DFT results

NH2/NH-terminated amorphous Si3N4 after structural rearrangement, one impact of a neutral 5 eV Cl atom, incident along the normal, on a line that passes 1.12 Å from N 4.2 Å below the top and 0.41 Å from Si 5.2 Å below the top, slab at 0 K, at the moment of the greatest force on the projectile; r2SCAN+rVV10 on r2SCAN geometries (remark: not checked against measurements; one trajectory, not a mean; a learned potential made the glass); potential energy relative to the slab at rest and the projectile at infinity: 2.23 eV
amorphous SiO2 covered with Si-CH3 at 4.1 per 100 Å², one impact of a neutral 50 eV Ar atom, incident along the normal, on a line that passes 0.98 Å from H 1.2 Å above the top and 1.54 Å from H 1.4 Å above the top, slab at 0 K, at the moment of the greatest force on the projectile; RPBE on r2SCAN geometries (remark: not checked against measurements; one trajectory, not a mean; a learned potential made the glass); potential energy relative to the slab at rest and the projectile at infinity: 11.25 eV
amorphous InGaZnO4 (bare surface), one impact of a neutral 15 eV Ar atom, incident along the normal, aimed at a point 0.1 Å from the middle of the widest gap between the top atoms, on a line that passes 1.13 Å from O 1.8 Å below the top and 1.83 Å from Zn 2.4 Å below the top, slab at 0 K, at the moment of the greatest force on the projectile; RPBE on r2SCAN geometries (remark: not checked against measurements; one trajectory, not a mean; a learned potential made the glass); potential energy relative to the slab at rest and the projectile at infinity: 4.06 eV
partially Cl-substituted H–Si(111), one H per top Si atom before 5.2 H→Cl exchanges per nm², one impact of a neutral 25 eV Ar atom, incident along the normal, aimed at a point 0.1 Å from the highest Si atom, on a line that passes 0.10 Å from H 1.5 Å above the top and 0.10 Å from Si at the top, slab at 0 K, at the moment of the greatest force on the projectile; PBEsol on r2SCAN geometries (remark: not checked against measurements; one trajectory, not a mean); potential energy relative to the slab at rest and the projectile at infinity: 7.03 eV
m-HfO2(-111) fluorinated to 18.3 F atoms/nm², one impact of a neutral 25 eV F atom, incident along the normal, aimed at a point 0.1 Å from the highest Hf atom, on a line that passes 0.54 Å from F 1.8 Å above the top and 0.10 Å from Hf at the top, slab at 0 K, at the moment of the greatest force on the projectile; PBEsol on r2SCAN geometries (remark: not checked against measurements; one trajectory, not a mean); potential energy relative to the slab at rest and the projectile at infinity: 9.72 eV